Calculations on one NH3 molecule on free-standing graphene with a ten-atom hole (two fused rings) whose 8 rim atoms each carry one H with transition-state theory on rev-vdW-DF2 on r2SCAN+rVV10 geometries (remark: not checked against measurements; rough, by a factor of ten or more; no tunnelling) yield a per-pore rate of crossing the membrane barrier as log₁₀(r/s⁻¹), from the free gas at 25 °C and 1 bar of 3.7 and a per-pore rate of crossing the membrane barrier as log₁₀(r/s⁻¹), from the free gas at 400 °C and 1 bar of 5.1.